1. baddeleyite (ZrO2), Fe_Zr, q = -1, S = 5/2, n_def = 1×10²⁰ cm⁻³, without phonon–carrier scattering, orientational average: HSE06 (partly with r2SCAN force constants) + T-matrix and Boltzmann transport (remark: the same calculation in r2SCAN missed its lab check on dopants that give free carriers; leaves out scattering by the defect's spin or reorientation; the host's anharmonic force constants fit less well than usual) lattice thermal conductivity at 300 K (with only the defect's mass change) 10.5 W/(m K)
2. gaseous Co(allyl)(CO)3, name: (allyl)tricarbonylcobalt: binary-encounter-Bethe (BEB) theory on Hartree-Fock orbitals with an ωB97M-V threshold (remark: not checked against measurements; its ionization threshold is unsure) electron-impact ionization rate coefficient (Maxwellian electrons, kT = 2 eV) 4.8e-16 m³/s, electron-impact ionization rate coefficient (Maxwellian electrons, kT = 3 eV) 3e-15 m³/s
3. reaction Co(CH2CHCH2)(CO)3(g) + 2 SiCl4(g) + 3 H2(g) → CoSi2(s) + 3/2 C2H2(g) + 3 CO(g) + 8 HCl(g): rev-vdW-DF2 (remark: this method missed its lab check, putting depositions too far uphill) electronic reaction energy 10.48 eV, reaction free energy with each gas at 1 bar (200 °C) 5.38 eV, reaction free energy with each gas at 1 bar (300 °C) 4.41 eV, reaction free energy with each gas at 1 bar (400 °C) 3.45 eV
4. rutile SnO2, Ga_Sn-Ta_Sn pair, charge +1, spin 1/2, about Cs symmetry, nucleus: Ga with 5 O at 1.94 to 2.16 Å, part of the defect, 2.16 Å from the atom with the most spin: r2SCAN on HSE06 geometries (remark: the isotropic part lacks core polarization; in a test radical the isotropic part was over 25% off the all-electron value) isotropic ⁶⁹Ga hyperfine coupling a -40.4 MHz, axial ⁶⁹Ga hyperfine coupling b (A∥ = a + 2b) 0.85 MHz
5. prereaction complex for the ligand exchange HfH3F(g) + AlH3(g) → HfH4(g) + AlH2F(g), calculated as a singlet: ωB97M-V//ωB97X-D3(BJ) (remark: not checked against measurements) enthalpy at 298 K relative to the separated reactants -164.5 kJ/mol
6. a-Ta2O5 with OH coverage of 4.7 nm⁻², Hf atom (in C7H12HfNO; bonded to N, O and 5 C, and to 2 O of the surface) of the adsorbed product of the step O-Hf(C5H5)(NMe2)2* + H2O → O-Hf(C5H5)(NMe2)(OH)* + HNMe2 (earlier: HfCp(NMe2)3 binds at O-H and loses NMe2 as HNMe2), adsorbed at a surface density of 0.79 × 10¹⁴ per cm²: r2SCAN+rVV10 (remark: one small patch, and a learned potential made the glass; the surface is metastable, as it has a lower form; the product may have lower forms) bond length Hf-N 2.05 Å, bond length Hf-O 2.08 Å, shortest bond length Hf-C 2.49 Å, longest bond length Hf-C 2.53 Å, shortest bond length Hf-O (to the surface) 2.07 Å, longest bond length Hf-O (to the surface) 2.17 Å
7. monoclinic HfO2, Sr_Hf-Cu_i pair, lowest-energy configuration for each charge state: HSE (remark: not checked against measurements) relaxation volume (charge +1, Fermi level at the valence band top) 20.0 Å³, relaxation volume (charge +1, Fermi level at the conduction band bottom) 20.1 Å³, slope of the formation energy with tensile biaxial strain in the (001) plane (charge +1, Fermi level at the valence band top) -392 meV/%, slope of the formation energy with tensile strain under uniaxial stress along [100] (charge +1, Fermi level at the valence band top) -193 meV/%
8. HfNI2* dissociation to HfNI* + I* on the HfN(100) surface exposing both Hf and N: harmonic transition-state theory on RPBE//rev-vdW-DF2 log10 of the forward rate constant in s⁻¹ (200 °C) 4.9, log10 of the forward rate constant in s⁻¹ (300 °C) 6.3, log10 of the forward rate constant in s⁻¹ (400 °C) 7.3, log10 of the backward rate constant in s⁻¹ (300 °C, per site at unit coverages) 7.5
9. wurtzite ZnO (P63mc), Te on O's site, charge +1, spin 1/2, about C1 symmetry, nucleus: Te with 4 Zn at 2.51 to 2.64 Å, part of the defect and with the most spin: DD-PBE0 on HSE06 geometries net spin on the atom (in its Voronoi cell) 0.518 electrons
10. ZrSi2 (Cmcm), free-standing 1.1 nm thick (001) film, number of atomic layers: 6, T: 300 K, transport axis: [100]: PBEsol + non-self-consistent spin-orbit coupling on rescaled r2SCAN geometries (remark: not checked against measurements) ballistic conductance per width (Fermi level shifted by -0.2 eV) 6.05 G₀/nm, ballistic conductance per width (Fermi level shifted by -0.1 eV) 5.77 G₀/nm, ballistic conductance per width (Fermi level shifted by +0.1 eV) 5.14 G₀/nm, ballistic conductance per width (Fermi level shifted by +0.2 eV) 4.24 G₀/nm
11. Al-terminated NiAl(100) with one Al atom in the surface plane replaced by Ga: r2SCAN+rVV10 on rescaled rev-vdW-DF2 geometries (remark: the same calculation in rev-vdW-DF2 missed its lab check on pure metals; the clean slab may be magnetic) substitution energy (Ga taken from gaseous GaH3 minus 3/2 H2, Al returned to solid Al) -1.36 eV
12. otherwise bare GaSb(110), reaction AsH2C(CH3)3(g) + Cl* → AsHC(CH3)3* + HCl(g) (exchange with a surface group; the molecule's H atom bonds to the surface group's Cl atom, and the rest of the molecule stays on the surface) at a surface Ga atom, neighbouring Sb capped by H, 1.58 nm² simulation cell: r2SCAN+rVV10 H-Cl distance at the transition state (a bond that the reaction forms) 1.31 Å, As-H distance at the transition state (a bond that the reaction breaks) 2.72 Å, Ga-Cl distance at the transition state (a bond that the reaction breaks) 2.77 Å, lower bound on the transition state's imaginary frequency 184 cm-1
13. w-AlN, Ca_Al-H_i pair, spin-polarized, total moment 1 μB at charge state +1 and 0 μB at charge state 0: HSE (remark: such energies were too low in their lab check) vertical emission energy if radiative (electron capture at charge +1) 4.26 eV, vertical photoionization energy (hole release from charge +1) 1.33 eV
14. initially bare MgO(100), with O replaced by 2 F at 5.7 per nm², recoil ejection of MgF from the surface, MgF with its bridging ligands kicked collectively along the outward normal, 1 Mg–O + 3 Mg–F + 2 F–Mg bonds to the surface, Mg depth 0.16 Å below the top atom, cell area 1.41 nm², 0 K: RPBE on r2SCAN geometries (remark: not checked against measurements) frozen-atom removal energy (to take neutral MgF far away with every atom frozen) 8.30 eV
15. amorphous InGaZnO4 of low density (5.53 g/cm³), O atom (bonded to 2 Ga and 1 Zn; 2.40 Å from the defect) at an O vacancy with one H 2.7 Å away (charge -1; as H on metal; the missing O was bonded to 1 Ga and 2 Zn; the metals nearest to the vacant site are Ga at 1.4 Å, Zn at 1.8 Å, Ga at 2.9 Å, Zn at 3.4 Å and Ga at 3.7 Å): HSE06 on r2SCAN geometries (remark: such values missed their lab check; a learned potential made the glass; metals trap two of the electrons, and in HSE06 such forms are almost never as stable as charge +1) quadrupole coupling C_Q of ¹⁷O 4.40 MHz
16. 4H polytype of SiC (P6₃mc) with vanadium substituted for 6.25% of its silicon atoms (3.0×10²¹ dopants per cm³), periodic array of neutral dopants, site beside 4 C (quasi-cubic), at the undoped r2SCAN lattice, no spin-orbit coupling: LAK on r2SCAN geometries (remark: not checked against measurements) computed change in the band gap on doping (between the host-like band edges) 0.061 eV
17. clean Mo(110) surface, Cl atom (in Cl3OW; bonded to W) of reacted WOCl4 (split into Cl3OW (on Mo) and Cl (on Mo)), adsorbed at a surface density of 0.89 × 10¹⁴ per cm²: r2SCAN on r2SCAN+rVV10 geometries (remark: other products may be lower) Bader charge of Cl (ground state) -0.56 e, Bader charge of Cl (with the core hole, counting its charge) 0.01 e, adsorbate's gain of Bader electrons with the core hole (which overstates the charge transfer) 0.84
18. amorphous oxide with a metal composition of In:Ga:Zn = 3:1:2, In atom (bonded to 6 O; 2.59 Å from the defect) at interstitial H (charge -1; as a hydroxyl; nearest metals In at 2.5 Å, In at 2.6 Å, Zn at 2.6 Å, Zn at 2.7 Å and Zn at 2.7 Å): r²SCAN (remark: such values missed their lab check, which had only other elements; a learned potential made the glass; metals trap two of the electrons, and in HSE06 such forms are almost never as stable as charge +1; includes a lasting rearrangement of the glass) quadrupole coupling C_Q of ¹¹⁵In -196 MHz, field-gradient asymmetry η 0.60
19. a-InZnO (In:Zn = 2:1), Zn atom (bonded to 5 O; to 4 O without the defect; 2.66 Å from the defect) at interstitial H (charge -1; as a hydroxyl; nearest metals Zn at 2.5 Å, Zn at 2.7 Å, In at 2.7 Å, In at 3.0 Å and In at 3.0 Å): r²SCAN (remark: not checked against measurements; a learned potential made the glass; the structure isn't a minimum in HSE06; it may ionize in a larger cell; metals trap two of the electrons, and in HSE06 such forms are almost never as stable as charge +1; includes a lasting rearrangement of the glass; without the cell's charged background, about 0.2 eV higher per unit of positive charge; with the core hole its sign may differ) initial-state Zn 1s binding-energy shift (relative to its element's mean in the defect-free film) -0.14 eV, initial-state Zn 1s binding-energy shift (relative to the same atom without the defect) -0.19 eV
20. H-terminated Ge(001)-(2×1), reaction Ge2H6(g) + H* → GeH3* + GeH4(g) (exchange with a surface group; the molecule's Ge atom gives one of its own H atoms to the leaving group, and takes the surface's) at a surface Sn atom next to Ge, periodic surface cell, 2.56 nm²: RPBE//r2SCAN+rVV10 (remark: not checked against measurements; the path's product lies well above the lowest) reaction energy (from the separated reactants to the separated products) 0.75 eV, reaction energy (from the separated reactants to the adsorbed products, before desorption) 0.89 eV, desorption energy of the gaseous product -0.14 eV
21. wurtzite CdS (P63mc) with Al on 6.25% of the Cd sites (1.2×10²¹ cm⁻³), periodic array of neutral dopants, at the undoped r2SCAN+rVV10 lattice, no spin-orbit coupling: LAK on r2SCAN geometries (remark: not checked against measurements) computed band gap of the undoped host 2.002 eV
22. antiferrodistortive SrTiO3, Tc_Ti, spin-polarized, total moment 1 μB at charge state +2 and 2 μB at charge state +1: r²SCAN (remark: depends on the cell's size; may include a distortion of the host itself) mass-weighted displacement ΔQ between the charge states (+2/+1) 1.35 amu^½ Å, largest displacement of an atom between the charge states (+2/+1) 0.07 Å
23. surface reaction SiBr2Cl(a) → SiBr2(a) + Cl(a) on the Si termination of HfSi(210) (unit cell axes b < c < a): rev-vdW-DF2 (remark: not checked against measurements) reaction energy (each species adsorbed separately) -0.39 eV
24. α-cristobalite SiO2(101) surface with 2.4 OSi(CH3)3 and 2.4 OH groups per nm², surface O atom (bonded to H and Si, and to Nb of the adsorbate; 3.3 Å below the adsorbate-free surface's top heavy atom) beside intact adsorbed NbCl5, adsorbed at a surface density of 0.61 × 10¹⁴ per cm²: r2SCAN ΔSCF on r2SCAN+rVV10 geometries (remark: its lab check passed, but had no case like this; one of several forms of this termination) core-level O 1s binding energy (from the vacuum level of the adsorbate-free surface, calibrated to one measured line) 538.65 eV, core-level O 1s binding-energy shift (relative to the substrate's own line) 1.38 eV, initial-state part of the O 1s shift (relative to the substrate's own line) 1.48 eV, final-state (screening) part of the O 1s shift (relative to the substrate's own line) -0.10 eV
25. gaseous MnCl(CO)2, name: dicarbonylchloromanganese: G0W0@ωB97X-D3(BJ)//ωB97X-D3(BJ) (remark: not checked against measurements) binding energy of occupied level 19 (counted from the highest, with levels of like energy grouped) 35.8 eV
26. reaction Ru(Me-amd)2(CO)2(g) + Al(C2H5)3(g) → RuAl(s) + 5 C2H4(g) + 4 HCN(g) + 2 CO(g) + 9/2 H2(g), Me-amd: N,N'-dimethylacetamidinate: rev-vdW-DF2 (remark: this method missed its lab check, putting depositions too far uphill) electronic reaction energy 11.31 eV, reaction free energy with each gas at 1 bar (200 °C) 0.66 eV, reaction free energy with each gas at 1 bar (300 °C) -1.21 eV, reaction free energy with each gas at 1 bar (400 °C) -3.08 eV
27. Ca/GaS monolayer with one upper-face S monovacancy (one Ca atom, no substrate): r2SCAN+rVV10 (remark: this method missed its lab check) energy relative to the free atom (at the transition state for passing through) -1.04 eV, energy relative to bulk Ca (at the transition state for passing through) 1.19 eV, energy relative to an adatom on the pristine sheet (at the transition state for passing through) 0.76 eV
28. PtF3 adsorbed on Pt(111): rev-vdW-DF2 shortest bond from adsorbate Pt to surface Pt 2.59 Å, shortest bond from adsorbate F to surface Pt 2.24 Å, longest Pt-F bond length within the adsorbate 1.99 Å
29. rhombohedral LaAlO3 (R-3c), N on O's site next to a vacancy of La, in its lowest form at each charge: HSE (remark: rough, as the host's stress is far from linear; the supercell may bias an open shell's anisotropy; not checked against measurements) lowest principal value of the elastic dipole (positive if it expands the crystal) (charge -3, Fermi level at the valence band top) -1.2 eV, middle principal value of the elastic dipole (positive if it expands the crystal) (charge -3, Fermi level at the valence band top) 4.4 eV, highest principal value of the elastic dipole (positive if it expands the crystal) (charge -3, Fermi level at the valence band top) 8.2 eV
30. ScAl (Pm3̄m, #221), Na at the Sc position, rich limits set by the pure elements or spontaneous vacancies, ignoring other compounds: r²SCAN (remark: not checked against measurements) solution energy (Sc-rich, Na from bulk Na) 1.51 eV, solution energy (Al-rich, Na from bulk Na) 0.52 eV
31. free-standing (-111) slab of monoclinic (P21/c) Hf0.5Zr0.5O2 with 6 cation layers, Mg-doped on Hf sites, 1 Mg and 1 O vacancy per 44 Å² cell, Hf and Zr alternating by plane, bare, dopants in the outermost cation layer: one-shot HSE06 on r2SCAN+rVV10 orbitals and geometries (remark: not checked against measurements) solution energy (taking up rock-salt MgO and giving off monoclinic HfO2) 0.261 eV per Mg
32. amorphous In2O3, In atom (with a share of the trapped electrons; neighbours O at 2.07, 2.19 and 2.27 Å; nearest metal In at 3.05 Å; 4.07 Å from the defect) at interstitial H (charge -1; as a hydroxyl; nearest metals In at 2.6 Å, In at 2.7 Å, In at 2.8 Å, In at 2.8 Å and In at 2.9 Å): r2SCAN ΔSCF (remark: not checked against measurements; a learned potential made the glass; metals trap two of the electrons, and in HSE06 such forms are almost never as stable as charge +1; includes a lasting rearrangement of the glass; without the cell's charged background, about 0.2 eV higher per unit of positive charge) core-level In 3d binding-energy shift (relative to its element's mean in the defect-free film) -0.21 eV